First-principles data

compound & space group & system & functional & remark & γ$_{surf}$ [J/m^2] \\
\hline
(110) Ru$_4$RhPt$_3$ surface & P4mm & film thickness 5.7 Å & DFT (LDA) & doubtful: it includes the strain energy of another functional's geometry & 3.29 \\